Simulation summary

an O vacancy with added S near the interface of amorphous Al2O3 on amorphous In3GaZn2O8 (0.4 Å into the amorphous In3GaZn2O8 from interface 1) was studied in HISS (remark: one site in one model; a metastable level in HSE06; the glass itself may hold the carrier; the passivant doesn't stay bonded at the defect; includes a wider rearrangement of the stack; an unsure charge correction; its depth differs with its charge; the same calculation in HSE06 missed its lab check), where its Fermi level above the amorphous In3GaZn2O8 VBM at which charge states +6 and +5 have equal formation energy equals 2.80 eV.